DFT results

With r2SCAN meta-GGA, we obtain for monoclinic YMg₁₁Pd (space group C2/m, no. 12) a width of hyperbolic range of 0.00 eV and a mean interband ε2 from 800 to 2500 nm of 48. With r2SCAN meta-GGA, we obtain for Ag6SnBi (space group Pmm2) a width of hyperbolic range of 0.00 eV and a mean interband ε2 from 800 to 2500 nm of 43. Calculations on tetragonal Sr₂Pt₄Sn₃As (space group P4̄m2, no. 115) with r2SCAN meta-GGA yield a width of hyperbolic range of 0.00 eV and a mean interband ε2 from 800 to 2500 nm of 39. With r2SCAN meta-GGA, we obtain for LiLa4Cd3 (space group I4/mmm) a width of hyperbolic range of 0.00 eV and a mean interband ε2 from 800 to 2500 nm of 31. With r2SCAN meta-GGA, we obtain for tetragonal YPd₈ (space group I4/mmm, no. 139) a width of hyperbolic range of 0.00 eV and a mean interband ε2 from 800 to 2500 nm of 40. With r2SCAN meta-GGA, we obtain for K2Ni12As7 (space group P-6) a width of hyperbolic range of 0.00 eV and a mean interband ε2 from 800 to 2500 nm of 41. Calculations on trigonal ScAu₂Zn₂Ga (space group P3̄m1, no. 164) with r2SCAN meta-GGA yield a width of hyperbolic range of 0.00 eV and a mean interband ε2 from 800 to 2500 nm of 65. With r2SCAN meta-GGA, we obtain for tetragonal Rh₂PtZn₃ (space group P4/mmm, no. 123) a width of hyperbolic range of 0.00 eV and a mean interband ε2 from 800 to 2500 nm of 24. With r2SCAN meta-GGA, we obtain for tetragonal Y₂MgNi (space group P4/mmm, no. 123) a width of hyperbolic range of 0.00 eV and a mean interband ε2 from 800 to 2500 nm of 31. With r2SCAN meta-GGA, we obtain for orthorhombic La₃Ag₂Au (space group Cmmm, no. 65) a width of hyperbolic range of 0.00 eV and a mean interband ε2 from 800 to 2500 nm of 26. Calculations on LuCu2 (space group Imma) with r2SCAN meta-GGA yield a width of hyperbolic range of 0.00 eV and a mean interband ε2 from 800 to 2500 nm of 48. Calculations on tetragonal CaMg₄Au₂ (space group P4₂/mnm, no. 136) with r2SCAN meta-GGA yield a width of hyperbolic range of 0.00 eV and a mean interband ε2 from 800 to 2500 nm of 53. With r2SCAN meta-GGA, we obtain for TiTa4W5 (space group P4/mmm) a width of hyperbolic range of 0.00 eV and a mean interband ε2 from 800 to 2500 nm of 22. With r2SCAN meta-GGA, we obtain for SrAuGa6 (space group P4/mmm) a width of hyperbolic range of 0.00 eV and a mean interband ε2 from 800 to 2500 nm of 30. With r2SCAN meta-GGA, we obtain for tetragonal Y₂PdCu (space group P4/mmm, no. 123) a width of hyperbolic range of 0.00 eV and a mean interband ε2 from 800 to 2500 nm of 22. Calculations on monoclinic Ca₃MgZn₃ (space group C2/m, no. 12) with r2SCAN meta-GGA yield a width of hyperbolic range of 0.00 eV and a mean interband ε2 from 800 to 2500 nm of 38.